First-principles data

At the ωB97X-D3(BJ) level, the gas-phase reaction Al(OH)2F + H2O → Al(OH)3 + HF shows a bond length r(Al–F) (reactant 1, reacting bond) of 1.65 Å, a Mayer's bond order for the reacting aluminum-fluorine bond in the first-listed reactant of 1.10, a Hirshfeld partial charge on the Al atom of the first reactant of 0.76 e, a length of the reacting H–O bond in the second reactant of 0.96 Å and a Mayer bond order of the reacting H-O bond in the second reactant of 1.00.
According to ωB97X-D3(BJ), the product complex of the gas-phase ligand exchange GaH2F + AlH3 → GaH3 + AlH2F (singlet) has an Al-F internuclear distance for the bond formed in going from reactants to products of 1.66 Å and a Mayer bond order for the aluminum–fluorine bond established in the course of the reaction of 1.08.
According to ωB97X-D3(BJ), the pre-reaction complex of the gas-phase ligand exchange AlF3 + BBr3 → AlBrF2 + BBr2F (singlet) has an interatomic distance R(Al-F) for the bond cleaved during the reaction of 1.65 Å, a Mayer bond order (MBO) of the Al–F bond cleaved during the reaction of 1.08, an interatomic distance R(B-Br) for the bond cleaved during the reaction of 1.94 Å, a Mayer bond order (MBO) of the B–Br bond cleaved during the reaction of 1.16, an Al-Br internuclear distance for the bond formed in going from reactants to products of 2.58 Å and a Mayer bond order for the aluminum–bromine bond established in the course of the reaction of 0.41.